DFT results

When the gas-phase ligand-exchange reaction YCl3 + AlH(CH3)2 → YHCl2 + Al(CH3)2Cl is calculated with ωB97X-D3(BJ), the d(Y–H) of the new bond in the first product is 1.97 Å, the Mayer bond order (MBO) of the newly formed Y–H bond in the first product is 0.95, the Hirshfeld charge of Y in the first product is 0.86 e, the new Al–Cl bond length in the second product is 2.11 Å, the Mayer bond order between the newly bonded Al and Cl atoms in the second product is 1.14 and the charge on the aluminum centre in the second product by Hirshfeld partitioning is 0.58 e.